First-principles data

Within DFT-r2SCAN, LaMnOSe2 (C2/m) is found to have a highest lattice vibrational frequency of 521 cm-1, an average phonon frequency ⟨ω⟩ of 181 cm-1, a TD derived from the average phonon frequency of 347 K, a largest phonon DOS gap of 39 cm-1, a phonon zero-point energy EZP of 33.6 meV atom⁻¹ and a specific heat capacity at constant volume cV (T = 298 K) of 0.313 J/g·K. Within DFT-r2SCAN, YRh3B2 (P6/mmm) is found to have a highest lattice vibrational frequency of 673 cm-1, an average phonon frequency ⟨ω⟩ of 247 cm-1, a TD derived from the average phonon frequency of 474 K, a largest phonon DOS gap of 0 cm-1, a phonon zero-point energy EZP of 45.9 meV atom⁻¹ and a specific heat capacity at constant volume cV (T = 298 K) of 0.309 J/g·K. Within DFT-r2SCAN, Sr2Ag2IrO6 (C2/m) (remark: has imaginary modes; may be too low, without LO-TO splitting) is found to have a highest lattice vibrational frequency of 688 cm-1. MnSn(PO4)2 (P2_1/m) was studied in r2SCAN+U, where its highest lattice vibrational frequency equals 1283 cm-1, its highest longitudinal-optic mode frequency at the Brillouin zone centre equals 1281 cm-1, its average phonon frequency ⟨ω⟩ equals 483 cm-1, its TD derived from the average phonon frequency equals 926 K, its largest phonon DOS gap equals 183 cm-1 and its phonon zero-point energy EZP equals 89.8 meV atom⁻¹. Within DFT-r2SCAN, TlBa2NbO6 (I4/m) is found to have a highest lattice vibrational frequency of 772 cm-1, an average phonon frequency ⟨ω⟩ of 264 cm-1, a TD derived from the average phonon frequency of 507 K, a largest phonon DOS gap of 108 cm-1, a phonon zero-point energy EZP of 49.1 meV atom⁻¹ and a specific heat capacity at constant volume cV (T = 298 K) of 0.316 J/g·K. KAuS (Cmcm) was studied in r2SCAN+rVV10, where its highest lattice vibrational frequency equals 349 cm-1, its highest longitudinal-optic mode frequency at the Brillouin zone centre equals 349 cm-1, its average phonon frequency ⟨ω⟩ equals 143 cm-1, its TD derived from the average phonon frequency equals 275 K, its largest phonon DOS gap equals 92 cm-1 and its phonon zero-point energy EZP equals 26.7 meV atom⁻¹. Within DFT-r2SCAN, Rb3AuSi4 (Pmmn) is found to have a highest lattice vibrational frequency of 468 cm-1, an average phonon frequency ⟨ω⟩ of 160 cm-1, a TD derived from the average phonon frequency of 308 K, a largest phonon DOS gap of 93 cm-1, a phonon zero-point energy EZP of 29.8 meV atom⁻¹ and a specific heat capacity at constant volume cV (T = 298 K) of 0.327 J/g·K. C12H10Li2O6 (C2/c) was studied in r2SCAN+rVV10, where its highest lattice vibrational frequency equals 3592 cm-1, its highest longitudinal-optic mode frequency at the Brillouin zone centre equals 3590 cm-1, its average phonon frequency ⟨ω⟩ equals 1028 cm-1, its TD derived from the average phonon frequency equals 1973 K, its largest phonon DOS gap equals 1479 cm-1 and its phonon zero-point energy EZP equals 191.3 meV atom⁻¹. BaSrZn2O2Te2 (P3m1) was studied in DFT-r2SCAN, where its highest lattice vibrational frequency equals 584 cm-1, its highest longitudinal-optic mode frequency at the Brillouin zone centre equals 584 cm-1, its average phonon frequency ⟨ω⟩ equals 177 cm-1, its TD derived from the average phonon frequency equals 340 K, its largest phonon DOS gap equals 140 cm-1 and its phonon zero-point energy EZP equals 32.9 meV atom⁻¹. ZrGa (I4_1/amd) was studied in DFT-r2SCAN, where its highest lattice vibrational frequency equals 254 cm-1, its average phonon frequency ⟨ω⟩ equals 168 cm-1, its TD derived from the average phonon frequency equals 322 K, its largest phonon DOS gap equals 0 cm-1, its phonon zero-point energy EZP equals 31.2 meV atom⁻¹ and its specific heat capacity at constant volume cV (T = 298 K) equals 0.292 J/g·K. Within DFT-r2SCAN, tetragonal europium orthovanadate (I4_1/amd) is found to have a highest lattice vibrational frequency of 937 cm-1, a highest longitudinal-optic mode frequency at the Brillouin zone centre of 923 cm-1, an average phonon frequency ⟨ω⟩ of 371 cm-1, a TD derived from the average phonon frequency of 712 K, a largest phonon DOS gap of 270 cm-1 and a phonon zero-point energy EZP of 69.0 meV atom⁻¹. CsPSeS2 (Immm) was studied in r2SCAN+rVV10, where its highest lattice vibrational frequency equals 676 cm-1, its highest longitudinal-optic mode frequency at the Brillouin zone centre equals 676 cm-1, its average phonon frequency ⟨ω⟩ equals 204 cm-1, its TD derived from the average phonon frequency equals 392 K, its largest phonon DOS gap equals 100 cm-1 and its phonon zero-point energy EZP equals 38.0 meV atom⁻¹. BaCrSn2F8 (P-1) was studied in r2SCAN+U+rVV10, where its highest lattice vibrational frequency equals 547 cm-1, its highest longitudinal-optic mode frequency at the Brillouin zone centre equals 547 cm-1, its average phonon frequency ⟨ω⟩ equals 216 cm-1, its TD derived from the average phonon frequency equals 414 K, its largest phonon DOS gap equals 18 cm-1 and its phonon zero-point energy EZP equals 40.1 meV atom⁻¹. Within r2SCAN+rVV10, Ba2ZnPN (P2_1/m) is found to have a highest lattice vibrational frequency of 595 cm-1, a highest longitudinal-optic mode frequency at the Brillouin zone centre of 595 cm-1, an average phonon frequency ⟨ω⟩ of 179 cm-1, a TD derived from the average phonon frequency of 344 K, a largest phonon DOS gap of 170 cm-1 and a phonon zero-point energy EZP of 33.4 meV atom⁻¹. Within DFT-r2SCAN, NaHg2O2I (P6_222) is found to have a highest lattice vibrational frequency of 629 cm-1, a highest longitudinal-optic mode frequency at the Brillouin zone centre of 629 cm-1, an average phonon frequency ⟨ω⟩ of 200 cm-1, a TD derived from the average phonon frequency of 384 K, a largest phonon DOS gap of 114 cm-1 and a phonon zero-point energy EZP of 37.2 meV atom⁻¹. Within r2SCAN+rVV10, LaY2ScSe6 (R3) is found to have a highest lattice vibrational frequency of 268 cm-1, a highest longitudinal-optic mode frequency at the Brillouin zone centre of 268 cm-1, an average phonon frequency ⟨ω⟩ of 135 cm-1, a TD derived from the average phonon frequency of 259 K, a largest phonon DOS gap of 0 cm-1 and a phonon zero-point energy EZP of 25.1 meV atom⁻¹.